Computed values

When Th2CaSb3 (Immm) is calculated with DFT (r2SCAN), the elastic shear modulus is 35 GPa and the modulus of elasticity in tension is 89 GPa.
We ran r2SCAN+U on Li2MnTiO4 (Imma) and found that its density is 3.90 g cm⁻³ and its energy relative to competing phases is 73 meV/atom.
We ran r2SCAN+rVV10 on FeGdSb17As5S36 (P1) and found that its E_form is -0.35 eV per atom.
When HgCd4Se5 (P3m1) is calculated with r2SCAN+rVV10, the elastic shear modulus is 14 GPa and the modulus of elasticity in tension is 38 GPa.